Calculations on KCoO2 (space group P41212) with r²SCAN yield a magnetization M of 0.00 μ_B/atom.

Calculations on Cd1 P2 Zn2 (space group P-3m1) with r²SCAN+rVV10 yield a theoretical density of 5.65 g/cm³, a decomposition energy (negative if stable) of 30 meV per atom and an energy of cohesion of 2.55 eV/atom.

With r²SCAN+U, we obtain for Ni2F5 (space group P-1) a formation energy from the elements of -1.98 eV/atom.

With r²SCAN, we obtain for Y6Co6Ni16Al (space group Fm-3m) a volume per atom of 14.1 Å³ per atom.